DFT results

ordered In0.25Ga0.25Al0.5N (P3m1), uniaxially strained by -0.5% along [1-100] by PBEsol -> mean transverse normal strain 0.127 %